Calculated properties

When Ta<sub>2</sub>Rh<sub>2</sub>GaSb (I-42d, tetragonal) is calculated with DFT (r2SCAN), the mean Bader charge (Ta) is 1.43 e, the mean Bader charge (Rh) is -1.44 e, the mean Bader charge (Ga) is 0.10 e and the mean Bader charge (Sb) is -0.10 e.
We ran r2SCAN+U on double perovskite Sr<sub>2</sub>CrTaO<sub>6</sub> and found that its mean Bader charge (Sr) is 1.64 e, its mean Bader charge (Cr) is 1.91 e, its mean Bader charge (Ta) is 2.96 e and its mean Bader charge (O) is -1.36 e.